First-principles data

formula & symmetry & case & functional & result & measured \\
\hline
GaAl4As5 & I-4 & neutral As vacancy (next to 3 Al and 1 Ga), 30-atom cell, from the pure elements & PET-MAD-S 1.6+D3(BJ) (machine-learned potential) & energy of formation 4.13 eV & - \\
Al₅GaNP₂As₃ & Cm, No. 8 & neutral arsenic vacancy (site 1 of 3), 36-atom cell & LDA & theoretical largest Eg near the Fermi energy 0.587 eV; theoretical electronic gap between occupied and empty levels 0.000 eV & - \\
ordered InSe₀.₇₅S₀.₂₅ & Cm, No. 8 & 2D sheet, 1 layer & PET-OMAD-S+D3(BJ) (machine-learned potential) & energy of cleavage 0.49 J m-2 & - \\
Y2Bi2Se3Te3 & Cm & - & MACE-MPA-0+D3(BJ) (machine-learned potential) & ΔEf -1.04 eV/atom & - \\
Hg2Zn3SeTe4 & Imm2 & - & Stillinger-Weber (force field) & minimum optical phonon frequency ω_min at the Γ point (imaginary modes negative) 35.91 1/cm & - \\
Ge9Si5 & Cm & As substituting for Si (site 2 of 5), 1 in 15 & PET-OMAD-S (machine-learned potential) & substitution energy E_sub 0.48 eV & - \\
zinc-blende ZnSe (110) surface & - & 6.0 Å film & PBEsol & theoretical bandgap energy 1.93 eV & bulk ZnSe (F-43m): band gap = 2.58 eV (298 K) \\
CoPtSi₄ & R3̄m, No. 166 & - & MACE-MPA-0 (machine-learned potential) & ΔEf -0.46 eV/atom & - \\
K & Im-3m & - & WC & electronic density of states near the Fermi level (within about 0.4 eV) 0.766 states/eV per atom & - \\
HfTaSSe₃ & Cm, No. 8 & - & r2SCAN+D3(BJ) & electronic density of states near the Fermi level (within about 0.4 eV) 0.331 states/eV per atom & - \\
TaSiC₂ & P6₃mc, No. 186 & - & MS2 & electronic density of states near the Fermi level (within about 0.4 eV) 0.264 states/eV per atom & - \\
TaAg3 & I4/mmm & - & PBEsol & electronic density of states near the Fermi level (within about 0.4 eV) 0.478 states/eV per atom & - \\
rutile hafnium oxide (001) surface & - & 6.4 Å film & PBEsol & ionization potential (IP) 6.51 eV & - \\
Lu₂TaNbO₈ & P2, No. 3 & - & MACE-MPA-0 (machine-learned potential) & polycrystalline shear modulus in the Voigt-Reuss-Hill approximation 53.98 GPa; Young's modulus (Voigt–Reuss–Hill average) 139.5 GPa; Poisson's ratio νH in the Hill approximation 0.292; aggregate compressional wave velocity VP 4.622 km/s; polycrystalline transverse sound velocity 2.506 km/s; Debye temperature from elastic constants 362.6 K & - \\
GaAl3O6 & Cm & neutral O vacancy (site 5 of 6), 30-atom cell & PBE & average outward breathing displacement of the defect's nearest neighbours -0.033 Å; maximum atomic displacement in the host lattice 0.401 Å & - \\
MnNiP & P-62m & Se substituting for P (next to 3 Mn and 6 Ni), 16.7% Se & LDA & electronic density of states near the Fermi level (within about 0.4 eV) 0.757 states/eV per atom; spin polarization around the Fermi energy -36.94 %; total spin moment per cell 12.35 μ_B; maximum local spin moment 2.038 μ_B & - \\